Calculated properties

Within r²SCAN, Hf₄AlGe in #124 is found to have a plasma frequency of 3.36 eV, a rms Fermi velocity of 3.74 ×10⁵ m/s, a resistivity times mean free path of 17.5 ×10⁻¹⁶ Ω m², a lowest plasma frequency of 2.91 eV, a highest plasma frequency of 4.12 eV and a resistivity times mean free path along best axis of 11.4 ×10⁻¹⁶ Ω m². Within r²SCAN, Nb₂Mn₃Al in #194 is found to have a log moment slope with log volume of 2.11 and a hydrostatic bulk modulus of 114 GPa.